DFT results

[PET-OMat-S (machine-learned potential)] trigonal As5Ga3In3Sb in P3m1, no. 156, V_As^{0} defect (site 2 of 5), supercell size: 48 atoms, reference: pure elements: formation energy = 2.59 eV
[MACE-MPA-0 (machine-learned potential)] trigonal Ga4Se3Te in P3m1, no. 156, V_Ga^{0} defect (site 1 of 4), supercell size: 32 atoms, reference: pure elements (remark: doubtful: it includes the strain energy of another functional's geometry): formation energy = 2.06 eV
[PBEsol] orthorhombic Si2TiZr in Pmn21, no. 31, Zr_Ti^{0} defect, supercell size: 32 atoms, reference: pure elements: formation energy = -0.19 eV
[LDA] infinite-layer CaCuO2, Cu_Ca^{0} defect, supercell size: 32 atoms, reference: pure elements (remark: doubtful): formation energy = 6.64 eV
[PBEsol] rhombohedral BiGeTe2 in R-3m, no. 166, Te_Ge^{0} defect, supercell size: 28 atoms, reference: pure elements: formation energy = 0.31 eV
[PBE] monoclinic Ge5SiTa3 in C2, no. 5, V_Ta^{0} defect (next to 9 Ge and 1 Si), supercell size: 27 atoms, reference: pure elements: formation energy = 2.22 eV
[r2SCAN] ThAu2Al2 in P4/nmm, neutral Th vacancy, 30-atom cell, from the pure elements: formation energy = 4.15 eV
[PBEsol+D3(BJ)] beta-GaSe in P63/mmc, no. 194, Ga_Se^{0} defect, supercell of 32 atoms, under selenium-rich conditions (remark: doubtful: it includes the strain energy of another functional's geometry): formation energy = 3.83 eV